crystal  symmetry  case  theory  remark  result  lab value
Cs5LiS6  Amm2, orthorhombic  -  PBE  doubtful  m_h* (harmonic average over directions) 2.674 mₑ  -
AsBiSe2Te  R3m, rhombohedral  -  optB88-vdW  -  m_h* (harmonic average over directions) 0.297 mₑ  -
hexagonal lanthanum oxide  -  -  PBEsol  doubtful  m_h* (harmonic average over directions) 1.871 mₑ  -
Ba3HfTi2O9  P4mm, tetragonal  ε = -3% along [001], all other strain components zero  PBE  doubtful  m_h* (harmonic average over directions) 1.272 mₑ  -
Na3V6N11  P4bm, tetragonal  under biaxial strain of +2.4% in the (100) plane  PBEsol  -  m_h* (harmonic average over directions) 1.778 mₑ; strain energy 4.491 meV atom⁻¹; average in-plane stress (tensile positive) 2.220 GPa  -
Sc2AlGa3N6  Cm  -  PBE  doubtful  m_h* (harmonic average over directions) 0.549 mₑ  -
ScInN2  Pmm2  -1.5% biaxial strain in the (001) plane  SCAN  doubtful  m_h* (harmonic average over directions) 0.713 mₑ  -
alpha-PbO2-type titanium dioxide  -  -1% uniaxial deformation along [010]  r2SCAN  -  m_h* (harmonic average over directions) 2.162 mₑ; strain energy 0.838 meV atom⁻¹; longitudinal stress in uniaxial tension (+) or compression (−) -2.346 GPa  unstrained TiO2 (anatase, I41/amd): hole mass = 0.8 m_e (298 K)
Lu2Si2O7  P21/m  -  r²SCAN+D3(BJ)  doubtful  m_h* (harmonic average over directions) 2.371 mₑ  -
ordered KCl0.8I0.2  R-3m, rhombohedral  -  vdW-DF-cx  -  m_h* (harmonic average over directions) 1.232 mₑ; G_VRH 8.99 GPa; Young's modulus E in the Hill approximation 22.78 GPa; elastic stiffness c11 27.92 GPa; elastic stiffness c12 8.47 GPa  -
In3GaTeSe3  Pm  -0.75% biaxial strain in the (001) plane  PBE+D3(BJ)  doubtful: the gap is so narrow that the bands may be inverted  m_h* (harmonic average over directions) 0.102 mₑ  -
Hf2TiSiO8  I-4m2, tetragonal  -  RPBE  -  m_h* (harmonic average over directions) 5.462 mₑ  -
Cr2O3  R-3c  -  r2SCAN  doubtful  m_h* (harmonic average over directions) 3.010 mₑ  -
YScTa2O8  P2  +0.5% biaxial strain in the (001) plane  PBEsol  doubtful  m_h* (harmonic average over directions) 2.815 mₑ  -
Ga4P3As  R3m  -  PBEsol  -  m_h* (harmonic average over directions) 0.180 mₑ  -
W3MoSe5Te3  Pm  +3.6% shear strain between [010] and [001]  PBE  doubtful  m_h* (harmonic average over directions) 1.050 mₑ  -